Task: estimate the TM result for La2Rh4Si4ON [P4/mmm] (1 + 1 superlattice) (remark: doubtful: it includes the strain energy of another functional's geometry).
Answer: heat of formation -1.35 eV/atom

Task: estimate the r2SCAN meta-GGA result for Ti2Cd [I4/mmm].
Answer: heat of formation -0.09 eV/atom

Q: What does r²SCAN+SOC give for La4GePTe2 [Cmmm, orthorhombic] (remark: doubtful: it includes the strain energy of another functional's geometry)?
A: The heat of formation is -1.61 eV/atom.

Q: What does r²SCAN-L give for CaTiSb2 (calcium titanium antimonide) [R-3m, rhombohedral] (remark: doubtful: it includes the strain energy of another functional's geometry)?
A: The heat of formation is -0.76 eV/atom.

Q: What does r²SCAN-L give for YCoFeSiGe [P-4m2, tetragonal] (superlattice, 1/1 stacking) (remark: doubtful: it includes the strain energy of another functional's geometry)?
A: The heat of formation is -0.59 eV/atom.

Q: What does BEEF-vdW give for the Ti-Nb-Ni-Cu compound TiNbNi2Cu2 [P-3m1, trigonal]?
A: The heat of formation is -0.12 eV/atom.

Task: estimate the r2SCAN meta-GGA result for ScCu2Ga3 [P6/mmm].
Answer: heat of formation -0.31 eV/atom

Q: What does HSE06 hybrid DFT give for NiSiGe [P4/nmm, tetragonal] (superlattice, 1/1 stacking)?
A: The heat of formation is -0.24 eV/atom.

Q: What does MS2 give for RbBrCl2 [R-3m, rhombohedral] (remark: doubtful: it includes the strain energy of another functional's geometry)?
A: The heat of formation is -1.18 eV/atom.
When RbBrCl2 (phase not stated) is measured, the formation enthalpy is -116.2 kcal/mol (298 K).

Q: What does RPA@PBEsol give for the V-Ga-Ni compound V6GaNi [Pm-3, cubic] (superlattice, 1/1 stacking) (remark: doubtful: it includes the strain energy of another functional's geometry)?
A: The heat of formation is -0.16 eV/atom.

Q: What does PET-OMAD-S (machine-learned potential) give for HfZrRh2Pd2Ag2 [Pmmm] (1 + 1 superlattice)?
A: The heat of formation is -0.60 eV/atom.

Task: estimate the vdW-DF-cx result for RuPtCoNi2Al3 [R3m, rhombohedral] (superlattice, 1/1 stacking) (remark: doubtful: it includes the strain energy of another functional's geometry).
Answer: heat of formation -0.52 eV/atom